Calculated properties

Task: estimate the LDA result for NaCl-type MgO with 4 Be substituted for Mg per 16 formula units (one quasi-random cell, (001) film clamped to the lattice of NbN, space group P1, pseudocubic axes a ≤ b) (remark: not checked against measurements; the rock-salt cell is far from its ideal form; includes local shifts around the defects).
Answer: site-averaged Mg polar displacement δ$_a$ 0.051 angstrom, b component of the average Mg polar displacement 0.035 angstrom and average polar shift of Mg in the c direction 0.058 angstrom